Computed values

compound	space group	case	functional	remark	result
AlAs3Ga3N	P3m1	-	DFT (r2SCAN)	without LO-TO splitting	ω_max(Γ) 586 cm⁻¹
ordered In0.25Ga0.25Al0.5P	Amm2	(001) biaxial strain, ε = +0.5%	GFN1-xTB (tight binding)	-	V/N 22.8 Å³ per atom